Calculated properties

When the reaction C8H11O2Si* + H* → C6H6 + C2H6O2Si* at a full inhibitor layer of trimethoxy(phenyl)silane (bound by SiPh(OMe)3 + H* → SiC8H11O2* + CH4O; 2.5 per nm²) on amorphous HfO₂ film surface with an areal OH density of 6.7/nm² (1.19 nm² cell) is calculated with transition-state theory on rev-vdW-DF2//r2SCAN+rVV10 (remark: r2SCAN+rVV10 missed its lab check on layers' densities and losses; one patch of a glass that a learned potential made; other bonds change too; the loss may only thin the layer; with estimated vibrations), the log10 of the site-normalised net rate (s⁻¹) at 150 °C, parallel reactions not considered is -7.2, the log10 of the site-normalised net rate (s⁻¹) at 250 °C, parallel reactions not considered is -3.4, the log10 of the site-normalised net rate (s⁻¹) at 350 °C, parallel reactions not considered is -0.7 and the log10 of the site-normalised net rate (s⁻¹) at 450 °C, parallel reactions not considered is 1.2.
We ran rev-vdW-DF2//r2SCAN+rVV10 on the reaction Hf(MeCp)2Me(OMe) → Hf(MeCp)2Me* + OMe* (Hf(MeCp)2Me(OMe) = methoxo(methyl)bis(methylcyclopentadienyl)hafnium) on Ru(0001) + (2×2)-O_hcp at θ = 1/4 (1.01 nm² cell) (remark: not checked against measurements) and found that its energy of the adsorbed products relative to the separated reactants is -1.54 eV.
We ran transition-state theory on HSE06-D3(BJ)//r2SCAN+rVV10 on the reaction O-H* + MoCl5 → O-MoCl4* + HCl at a full inhibitor layer of bis(dimethylamino)dimethylsilane (bound by SiMe2(NMe2)2 + H* → SiC4H12N* + C2H7N; 2.0 per nm²) on amorphous MoO3 with 4.1 OH per nm² (a model of molybdenum's native oxide) (1.46 nm² cell, gas at 10 Pa) (remark: not checked against measurements; a structure isn't fully relaxed; from a constrained structure, not a true saddle; its electronic state is in doubt; one patch of a glass that a learned potential made; with estimated vibrations) and found that its activation energy for reaction out of the adsorbed state from the Arrhenius equation at 400 °C is 0.76 eV and its log10 k_fwd (k_fwd in s⁻¹, adsorbed reactant) at 400 °C is 8.4.
When the reaction W(CO)6 → W(CO)5* + CO* at a full inhibitor layer of aniline (bound by aniline → C6H6N* + ½ H2; 4.5 per nm²) on clean TiN (100) facet (1.78 nm² cell) is calculated with r2SCAN+rVV10 (remark: an unconfirmed saddle), the q_B(reacting Ti, TS) from Bader charge analysis is 1.88 e, the q_B(reacting W, TS) from Bader charge analysis is 1.58 e and the q_B(reacting C, TS) from Bader charge analysis is 1.14 e.
We ran transition-state theory on ωB97M-V//r2SCAN+rVV10 on the reaction O-H* + Mn(iPr-amd)2 → O-Mn(iPr-amd)* + HiPr-amd (Mn(iPr-amd)2 = bis(N,N'-diisopropylacetamidinato)manganese) at a full inhibitor layer of (dimethylamino)trimethylsilane (bound by SiMe3(NMe2) + H* → SiC3H9* + C2H7N; 0.7 per nm²) on methylated amorphous SiO2 (a model of SiOCH), with 2.8 Si-CH3 and 1.4 OH per nm² (1.45 nm² cell, gas at 10 Pa) (remark: not checked against measurements; one patch of a glass that a learned potential made; the slab may have a lower form; with estimated vibrations) and found that its Arrhenius activation energy for desorption of the gaseous product at 250 °C is 1.86 eV and its decadic logarithm of the rate constant for release of the gaseous product from the surface in s⁻¹ at 250 °C is 1.9.
When the reaction RuO4 → RuO3* + O* at a full inhibitor layer of butyl(dimethylamino)dimethylsilane (bound by SiMe2(nBu)(NMe2) → SiC8H20N* + ½ H2; 1.3 per nm²) on clean Cu(111) (1.48 nm² cell) is calculated with rev-vdW-DF2//r2SCAN+rVV10 (remark: not checked against measurements), the transition-state energy relative to the separated reactants is -1.88 eV, the E_a from the adsorbed state is 1.13 eV, the shift of the transition-state energy by the inhibitor, inhibited less uninhibited surface, each at its best site is -0.08 eV and the energy of the adsorbed products relative to the separated reactants is -1.90 eV.
We ran r2SCAN+rVV10 on the reaction C6H5S* + H2O → PhSH + OH* at a full inhibitor layer of benzenethiol (bound by PhSH → C6H5S* + ½ H2; 2.0 per nm²) on bare W(110) (1.48 nm² cell) and found that its q_B(reacting S, TS) from Bader charge analysis is -0.34 e, its q_B(reacting O, TS) from Bader charge analysis is -1.21 e and its q_B(reacting H, TS) from Bader charge analysis is 0.37 e.
We ran optB88-vdW//r2SCAN+rVV10 on H2O adsorbed on a full inhibitor layer of butylphosphonic acid (bound by BuPO3H2 + OH* → PC4H10O3* + H2O; 1.4 per nm²) on amorphous WO3 with 4.1 OH per nm² (a model of tungsten's native oxide) (1.46 nm² cell) (remark: r2SCAN+rVV10 missed its lab check on layers' densities and losses; one patch of a glass that a learned potential made) and found that its molecular adsorption energy (negative if bound) is -0.64 eV.